Simulation summary

Q: What does a mean-field microkinetic model on r2SCAN+rVV10//rev-vdW-DF2 (worse than guessing on published processes) give for Rh growth on Rh(211) by thermal ALD with alternating Rh(cod)(acac) and HCOOH exposures (doses: 10 Pa for 2 s then 100 Pa for 10 s, with 5 s purges, acac: acetylacetonate, cod: 1,5-cyclooctadiene) (remark: this model missed its lab check; every site acts as a step edge in the model; the precursor already loosens a ligand as it lands; the model has no sink for the precursor's carbon, so any that stays limits growth; the slab's lower magnetic state isn't used; self-limited growth)?
A: The net Rh growth per cycle (400 °C) is 1.3 atoms/nm².